Calculated properties

compound & space group & system & theory & remark & result \\
\hline
Sb4Se3Te3 & - & sheet, -1.5% biaxial strain in its plane & HSE06@PBE & - & electron affinity χ 4.47 eV \\
CuInSe$_{2}$ & #160 & -1% uniaxial strain parallel to [11-20] & DFT-PBEsol & - & avg. transverse strain ε$_{T}$ 0.347 % \\
GaTe & - & sheet & PET-OMat-S (machine-learned potential) & - & average two-dimensional elastic modulus E$_{2D}$ 53.59 N/m \\
Pb2GeSi & R3m & on the lattice of Sn2GeSi & DFT (LDA) & - & average nearest-neighbor distance 2.871 angstrom; average nearest-neighbor distance at the 4-coordinate Pb site 3.012 angstrom \\
Nb$_{2}$TiVO$_{8}$ & #12 & +1.5% [010]/[001] shear strain & DFT-PBEsol & - & calculated E$_{g}$ 0.00 eV \\
RbC8 & Fddd & at 4 GPa & DFT-PBE & doubtful & density of states within about 0.4 eV of the Fermi energy 0.179 states/eV per atom \\
MgSn$_{2}$SSe$_{2}$ & #164 & - & DFT (LDA) & - & formation energy -0.71 eV atom⁻¹ \\
CaZnPI & R3m & - & DFT-PBE & doubtful & lattice parameter c 23.52 angstrom \\
BiScO3 & R3c & - & LAK & - & calculated direct gap E$_{g}$,dir 3.768 eV \\
Pb$_{2}$SSe & #129 & under biaxial strain of -1.5% in the (001) plane & DFT-r2SCAN & - & m$_{e}$* 0.16 m_0 \\
Sr$_{2}$TiMnO$_{6}$ & #123 & - & DFT-PBEsol & not the ground state & volume per atom 11.4 Å³ per atom \\
PdPt5 & P-6m2 & - & PET-OMat-S (machine-learned potential) & - & formation energy 0.04 eV atom⁻¹ \\